Computed values

h-BN, N_B–N_B complex, at the measured lattice, charge -1, spin 1/2, about C1 symmetry, nucleus: B with 3 N at 1.43 to 1.45 Å, 2.43 Å from the atom with the most spin / DD-PBE0 on HSE06 geometries (remark: a lower, rearranged state exists) / a_iso(¹¹B): 17.2 MHz / dipolar hyperfine coupling T of ¹¹B (A∥ = a_iso + 2T): 2.12 MHz / ¹¹B quadrupolar coupling constant CQ: 3.59 MHz / spin density integrated over the atom's Voronoi cell: 0.012 electrons
N2 O1 Si2 [Cmc2_1], C_N–B_Si complex, charge -1, spin 1/2, about C1 symmetry, nucleus: B with 1 O at 1.49 Å, 2 N at 1.60 Å and 1 C at 1.63 Å, part of the defect, 1.63 Å from the atom with the most spin / HSE (remark: in a test radical the isotropic part was over 25% off the all-electron value) / a_iso(¹¹B): -23.0 MHz / dipolar hyperfine coupling T of ¹¹B (A∥ = a_iso + 2T): 1.51 MHz
4H-SiC, Cl_C–B_Si complex, 4H polytype, charge +1, spin 1/2, on the hexagonal site of C and the quasi-cubic site of Si, about C1 symmetry, nucleus: B with 3 C at 1.64 to 1.65 Å, part of the defect, 3.96 Å from the atom with the most spin / PBEsol on HSE06 geometries / a_iso(¹¹B): 3.94 MHz / dipolar hyperfine coupling T of ¹¹B (A∥ = a_iso + 2T): 2.47 MHz / ¹¹B quadrupolar coupling constant CQ: 3.77 MHz / spin density integrated over the atom's Voronoi cell: 0.037 electrons
cubic diamond (C), Mg_C–B_C complex, charge 0, spin 1/2, about Cs symmetry, nucleus: B with 3 C at 1.52 Å and 1 Mg at 1.88 Å, part of the defect, 3.24 Å from the atom with the most spin / DD-PBE0 on HSE06 geometries / a_iso(¹¹B): -5.32 MHz / dipolar hyperfine coupling T of ¹¹B (A∥ = a_iso + 2T): 0.55 MHz / ¹¹B quadrupolar coupling constant CQ: 4.95 MHz / spin density integrated over the atom's Voronoi cell: -0.002 electrons
α-quartz SiO2 [P3221], B on Si's site next to S on O's site, charge 0, spin 1/2, about C1 symmetry, nucleus: B with 3 O at 1.37 Å, part of the defect, 2.52 Å from the atom with the most spin / HSE (remark: in a test radical the isotropic part was over 25% off the all-electron value) / a_iso(¹¹B): -0.93 MHz / dipolar hyperfine coupling T of ¹¹B (A∥ = a_iso + 2T): 0.81 MHz
rock-salt MgO, Li_Mg–B_Mg complex, charge +1, spin 1/2, about Cs symmetry, nucleus: B with 3 O at 1.39 to 1.42 Å, 2 Mg at 2.41 Å and 1 Li at 2.44 Å, part of the defect, 2.79 Å from the atom with the most spin / DD-PBE0 on HSE06 geometries (remark: HSE06, which gave the structure, may spread the hole too far) / a_iso(¹¹B): -0.16 MHz / dipolar hyperfine coupling T of ¹¹B (A∥ = a_iso + 2T): 0.99 MHz / ¹¹B quadrupolar coupling constant CQ: 3.56 MHz / spin density integrated over the atom's Voronoi cell: -0.002 electrons